Computed values

Calculations on RuPdGeSi [Pmn2_1] (fixed RuNiGeSi cell) with vdW-DF-cx yield a theoretical energy gap of 0.00 eV.